{"compound": "ZrCoGe2", "space_group": "P4/nmm", "method": "MACE-MPA-0 (machine-learned potential)", "lowest optical phonon at the zone centre (negative if imaginary) [cm⁻¹]": 85.80}
{"compound": "YNiC2", "space_group": "Amm2", "method": "HSE06 hybrid DFT", "formation energy [eV/atom]": -0.44}
{"compound": "Br1 Ca1 Cl3 In1 Tl1", "space_group": "Cm, #8", "method": "DFT-LDA", "remark": "doubtful: it relaxed to a cell whose proportions differ from the given one's by over 8%", "volume [Å³/atom]": 27.1}
{"compound": "Cu3 O4 Sr1", "space_group": "Cmmm, #65", "method": "r2SCAN meta-GGA", "volume [Å³/atom]": 13.3}
{"compound": "In3 Mg2 Rh1", "space_group": "R-3m, #166", "method": "DFT (PBEsol)", "volume [Å³/atom]": 20.8}
{"compound": "Au1 Co1 Sn2", "space_group": "P-3m1, #164", "method": "HSE06 hybrid DFT", "remark": "doubtful: it includes the strain energy of another functional's geometry", "formation energy [eV/atom]": 0.03}
{"compound": "Ag3 Pt1", "space_group": "Pm-3m, #221", "method": "r2SCAN+SOC", "volume [Å³/atom]": 16.6}
{"compound": "Cd1 O6 Pt1 Sn2", "space_group": "Cmmm, #65", "system": "at 3 GPa", "method": "DFT (PBEsol)", "density of states within about 0.2 eV of the Fermi level [states/eV per atom]": 0.071}
{"compound": "Li2 Pt1 Sc1", "space_group": "P4/mmm, #123", "system": "at 10 GPa", "method": "r2SCAN meta-GGA", "volume [Å³/atom]": 14.9}
{"compound": "Cs1 Fr1 H2 Pt1", "space_group": "Cmcm, #63", "method": "MS2", "formation energy [eV/atom]": -0.23}
{"compound": "ordered PbHf0.5Ti0.5O3", "space_group": "Cm, #8", "method": "MACE-MPA-0 (machine-learned potential)", "transverse speed of sound in a polycrystal [km/s]": 2.216, "elastic Debye temperature [K]": 301.5}
{"compound": "CsCl-type RhIn", "system": "-3% biaxial strain in the (001) plane, other dimensions held", "method": "SevenNet-0 (machine-learned potential)", "energy relative to the unstrained cell [meV/atom]": 34.76, "mean in-plane stress, positive in tension [GPa]": -11.84}
{"compound": "Mo1 Ta5", "space_group": "P4/mmm, #123", "method": "MACE-MPA-0 (machine-learned potential)", "remark": "without LO-TO splitting", "highest zone-center phonon frequency [cm-1]": 192}
{"compound": "Ag1 K2 O4 Sb1", "space_group": "I-4, #82", "method": "r2SCAN+D3(BJ)", "mean electron effective mass [m_e]": 0.41}
{"compound": "Pd1 Pt1 Ti2", "space_group": "Cmmm, #65", "method": "SCAN", "density of states within about 0.2 eV of the Fermi level [states/eV per atom]": 1.063, "mean Fermi velocity [10⁵ m/s]": 3.769}
{"compound": "Mg1 N2 Zr1", "space_group": "R-3m, #166", "system": "+2% biaxial strain in the (0001) plane", "method": "r2SCAN meta-GGA", "lattice constant a [Å]": 3.277, "lattice constant c [Å]": 15.25, "density [g/cm³]": 5.042, "mean distance to the nearest neighbour [Å]": 2.261, "shortest distance from Mg to its first shell of neighbours [Å]": 2.317, "longest distance from Mg to its first shell of neighbours [Å]": 2.317}